First-principles data

compound	symmetry	functional	heat of formation [eV per atom]
Ga₃Fe₂N₅	C2, monoclinic	r2SCAN	-0.39